First-principles data

Calculations on a surface Cu atom (bonded to 9 Cu, and to Mo of the adsorbate; 0.2 Å below the adsorbate-free surface's top heavy atom) beside intact adsorbed MoO2Cl2 on bare Cu(111) surface (coverage = 1.14/nm2) with PBEsol ΔSCF on r²SCAN+rVV10 geometries (remark: its lab check passed, but had no case like this; partly dissociated, with a bond stretched by over 18%; at best metastable, as a reacted form is lower) yield a core-level Cu 2p3/2 binding energy (from the Fermi level, calibrated to one measured line) of 933.04 eV and a core-level Cu 2p3/2 binding-energy shift (relative to the substrate's own line) of 0.23 eV.